Computed values

According to PBEsol at r2SCAN's lattice, the N–Hf complex (N_O–Hf_La) in hexagonal lanthanum(III) oxide in P-3m1, #164 (charge state -2, 4-coordinated O site, C1 but close to Cs symmetry) has a N-Hf bond distance at the defect site of 2.028 Å.